First-principles data

monoclinic AgCu3 [C2/m, No. 12], under biaxial strain of +1.2% in the (001) plane
functional: SCAN
electronic DOS in a window of about ±0.2 eV centered on the Fermi energy: 0.294 states/eV per atom
average electron speed at the Fermi level: 10.37 10⁵ m/s

tetragonal Sc2PtAl4Ge2 [I4/mmm, No. 139]
functional: MS-B86bl
remark: doubtful: it includes the strain energy of another functional's geometry
E_form: -0.70 eV per atom

cubic Rh2AuGe [Fm-3m, No. 225], at the lattice parameters of Rh2CuGe
functional: DFT-HSE06
theoretical Eg: 0.00 eV

B5PAs4 [R3m]
functional: DFT-r2SCAN
volume per atom: 13.3 Å3/atom

InGa3Al3P7 [R3m]
functional: PET-OMAD-S (machine-learned potential)
bulk modulus K: 78 GPa

triclinic CF5NS2 [P-1, No. 2]
functional: HSE06+D3
theoretical min. direct gap: 4.832 eV

CoPtBr6 [C2/m], spins ferromagnetic
functional: B1WC
largest local magnetic moment (spin contribution): 2.555 μ_B

ScSi2 [P6/mmm]
functional: PET-OMat-S (machine-learned potential)
E_form: -0.37 eV per atom

monoclinic Cu4LiAl [C2/m, No. 12]
functional: DFT-PBEsol
lowest Γ-point phonon frequency excluding acoustic modes (imaginary reported as negative): 123.8 cm^-1

hexagonal Y3FeAl5 [P-62m, No. 189]
functional: SOGGA
remark: not the ground state
volume per atom: 19.6 Å3/atom

K7Ag5Sb4O16 [P2]
functional: DFT-r2SCAN
average electron effective mass: 0.47 m_e

monoclinic MgCd2Sc6In3 [C2/m, No. 12]
functional: DFT-r2SCAN
E_form: -0.43 eV per atom